First-principles data

With DFT (r2SCAN), we obtain for C substituting for N (site 4 of 4) in GaAl5N6 (R3) (16.7% C) a lattice constant a of 5.501 Å, a lattice constant c of 14.95 Å, a mean distance from the doped site to its 4 nearest neighbours of 1.983 Å and a change in volume per atom of 3.092 %. With MACE-MPA-0 (machine-learned potential), we obtain for a (100)-oriented surface of IrRh5 (C2/m) (film thickness 13.3 Å) a surface energy of 2.00 J/m2. With DFT-PBE, we obtain for a (110)-oriented surface of θ-alumina (C2/m) (film thickness 5.7 Å) an ionization energy of 7.15 eV. Calculations on a (11-20)-oriented surface of hexagonal molybdenum phosphide (film thickness 8.0 Å) with DFT-PBE yield a work function of 4.66 eV. With DFT-PBEsol, we obtain for HfSnO4 (P2_1/c) an energy of formation of -2.65 eV/atom. With DFT-PBEsol, we obtain for a (001)-oriented surface of B1 indium nitride (film thickness 4.7 Å) a density of states within about 0.2 eV of the Fermi level of 0.140 states/eV per atom. Calculations on a neutral As antisite on the Si site in Cs2SiAs2 (Ibam) (30-atom simulation cell) with PBE0@PBE yield a calculated gap between filled and empty levels of 1.021 eV, a net spin moment of the cell of 0.968 μB and a largest spin moment on one atom of 0.060 μB. With PET-OMat-S+D3(BJ) (machine-learned potential), we obtain for Mg2Cd2HgTe5 (C2) a bulk modulus of 38 GPa. Calculations on Mg-site Au in K2NiF4-type Rb2MgF4 (I4/mmm) (sublattice concentration 1/5) with DFT-PBE yield a net spin moment of the cell of 1 μB and a largest spin moment on one atom of 0.597 μB. Calculations on ReSTe (F-43m) with LAK yield a calculated band gap of 0.42 eV. Calculations on BaPb3 (R-3m) with PET-OMAD-S (machine-learned potential) yield an energy of formation of -0.41 eV/atom. Experimentally, it has a formation enthalpy of -42 kcal/mol (298 K). Calculations on neutral interstitial Se in rhombohedral chromium(III) selenide (30-atom simulation cell) with DFT-PBE yield a density of states within about 0.4 eV of the Fermi level of 0.302 states/eV per atom, a spin polarisation near the Fermi level of 76.85 %, a net spin moment of the cell of 36 μB and a largest spin moment on one atom of 3.096 μB.